[derived from HSE06, and from the study of self-trapping (r²SCAN, with the carrier's self-interaction removed)] Te20O41 (space group P1): theoretical Eg − STH level depth = 1.63 eV
[derived from HSE06, and from the study of self-trapping (r²SCAN+rVV10, with the carrier's self-interaction removed)] monoclinic ordered Sr₀.₅Ca₀.₅O₂H (space group P2/m): theoretical Eg − STH level depth = 1.90 eV
[derived from HSE06, and from the study of self-trapping (r²SCAN+rVV10, with the carrier's self-interaction removed)] tetragonal F₂₅Li₂Mg₂₂N₇ (space group P4/mmm): theoretical Eg − STH level depth = 1.68 eV
[derived from HSE06, and from the study of self-trapping (r²SCAN+rVV10, with the carrier's self-interaction removed)] orthorhombic Cs₄S₁₁Ta₂ (space group Pca2₁): theoretical Eg − STH level depth = 1.99 eV
[derived from HSE06, and from the study of self-trapping (r²SCAN+rVV10, with the carrier's self-interaction removed)] monoclinic AlF₃₁Mg₇OZn₈ (space group Cm): theoretical Eg − STH level depth = 2.19 eV
[derived from HSE06, and from the study of self-trapping (r²SCAN, with the carrier's self-interaction removed)] triclinic Ba₄Nb₂O₁₇Rb₄TiW (space group P1): theoretical Eg − STH level depth = 2.26 eV
[derived from HSE06, and from the study of self-trapping (r²SCAN, with the carrier's self-interaction removed)] BaTe2O6 (space group Cmcm): theoretical Eg − STH level depth = 1.52 eV
[derived from HSE06, and from the study of self-trapping (r²SCAN+rVV10, with the carrier's self-interaction removed)] triclinic (NH₄)₂Cd(NH₃)₂(C₂O₄)Cl₂ (space group P-1): theoretical Eg − STH level depth = 1.57 eV
[derived from HSE06, and from the study of self-trapping (r²SCAN+rVV10, with the carrier's self-interaction removed)] tetragonal BaF₃₅Mg₉ORb₁₇ (space group I4mm): theoretical Eg − STH level depth = 2.65 eV
[derived from HSE06, and from the study of self-trapping (r²SCAN+rVV10, with the carrier's self-interaction removed)] monoclinic Cl₄Cs₂Ge (space group C2/m): theoretical Eg − STH level depth = 2.00 eV
[derived from HSE06, and from the study of self-trapping (r²SCAN+rVV10, with the carrier's self-interaction removed)] CdC2O4 (space group P21/c): theoretical Eg − STH level depth = 2.72 eV
[derived from HSE06, and from the study of self-trapping (r²SCAN, with the carrier's self-interaction removed)] RbLiO2 (space group Pnma): theoretical Eg − STH level depth = 2.00 eV
[derived from HSE06, and from the study of self-trapping (r²SCAN, with the carrier's self-interaction removed)] orthorhombic B₂NbO₆Tl (space group Pna2₁): theoretical Eg − STH level depth = 2.63 eV
[derived from HSE06, and from the study of self-trapping (r²SCAN, with the carrier's self-interaction removed)] triclinic B₇Nb₄O₂₄Rb₄Sb (space group P1): theoretical Eg − STH level depth = 2.03 eV